DFT results

When a neutral germanium vacancy defect in BaAg2GeS4 [I-42m, no. 121] (germanium-rich environment) is calculated with r2SCAN, the E_form is 3.7 eV.